Simulation summary

PBE0-D3(BJ) predicts that gaseous Pt(CH3)2(cod) (cod: 1,5-cyclooctadiene) has a shortest center-to-ligand Pt-C bond length of 2.052 Å, a longest distance from the central Pt to a coordinated C of 2.223 Å, a q_IAO(Pt) of the central atom of 0.76 e and a Bader partial charge on the central platinum atom of 0.41 e.

ωB97X-D3(BJ) gives gaseous Pt(CO)2(CNMe)⁻ (doublet, anion of: dicarbonyl(methyl isocyanide)platinum) a distance from the Pt centre to the nearest ligand C atom of 1.894 Å, a longest Pt–C distance from the central atom to a ligand of 1.953 Å, a minimum C-Pt-C angle of 118 deg and a θ_max(C–Pt–C) of 124 deg.